DFT results

[mBJ] In2AlN3 in Immm, on the lattice of Sc2AlN3: average electron effective mass = 0.23 m0
[HSE06@PBE] ordered In0.5Al0.5As0.875Sb0.125 in Pm, (001) biaxial strain, ε = +0.5%: calculated direct band gap = 0.894 eV
[rev-vdW-DF2] SnCdSSe in Pm, in the SnGeSSe lattice: density of states within about 0.2 eV of the Fermi energy = 0.074 states/eV per atom
[DFT-LDA] WMoS2Te2 in P-6m2 (remark: without LO-TO splitting): highest-frequency Γ mode without LO–TO splitting = 408 cm-1
[HSE06 hybrid DFT] cadmium(II) selenide (CdSe), isolated sheet (remark: doubtful): electron affinity = 4.39 eV
[DFT (PBEsol)] ordered Cu2Sb0.5As0.5 in P4mm, +2% uniaxial strain parallel to [100]: density of states within about 0.2 eV of the Fermi energy = 0.316 states/eV per atom, elastic strain energy = 2.049 meV per atom, uniaxial stress (tension positive) = 2.265 GPa
[DFT-LDA] Hg2Mg4Se5Te in P3m1 (remark: doubtful: it includes the strain energy of another functional's geometry): formation energy from the elements = -0.85 eV/atom
[DFT (PBE)] GeCrTe3, isolated sheet: magnetic moment = 0.60 μB per atom